Rh2O3(II)-type indium oxide was studied in DFT (r2SCAN), where its d$_{max}$ from O to its first coordination shell equals 2.298 Å.